According to DFT (PBEsol), Al3InP2AsSb (space group Pmm2) has a volume per atom of 24.2 Å³ per atom. According to DFT (PBEsol), orthorhombic ordered In₀.₂₅Al₀.₇₅As (space group Amm2, #38) has a volume per atom of 24.1 Å³ per atom. According to DFT (PBEsol), tetragonal intermetallic CuBi₂ (space group I4/mcm, #140) has a volume per atom of 23.3 Å³ per atom. At the r2SCAN meta-GGA level, orthorhombic TaTiHf₄Nb₂Si₈ (space group Cmmm, #65) shows a volume per atom of 16.3 Å³ per atom. According to DFT (PBEsol), monoclinic Li₄ScNbN₄ (lithium scandium niobium nitride) (space group P2/m, #10) has a volume per atom of 9.4 Å³ per atom. At the DFT-LDA level, rhombohedral In₄AlP₃As₂ (space group R3m, #160) shows a volume per atom of 24.8 Å³ per atom. According to PET-MAD-S 1.6 (machine-learned potential), monoclinic Ag₁₀P₂S₈ICl₃ (space group Cm, #8) has a volume per atom of 22.1 Å³ per atom. According to AM05, monoclinic In₃GaSc₂N₆ (indium gallium scandium nitride) (space group Cm, #8) has a volume per atom of 14.5 Å³ per atom. At the DFT-LDA level, monoclinic CdMgZn₂Te₄ (cadmium magnesium zinc telluride) (space group Pm, #6) shows a volume per atom of 30.2 Å³ per atom. At the SCAN level, orthorhombic HfSc₅FeSb₂ (hafnium scandium iron antimonide) (space group Amm2, #38) shows a volume per atom of 21.3 Å³ per atom. According to optB86b-vdW, monoclinic ordered GeS₀.₅Te₀.₅ (space group P2₁/m, #11) has a volume per atom of 24.3 Å³ per atom. According to MACE-MPA-0 (machine-learned potential), triclinic SiGe₃C₂O₂S₂ (space group P1, #1) has a volume per atom of 17.3 Å³ per atom.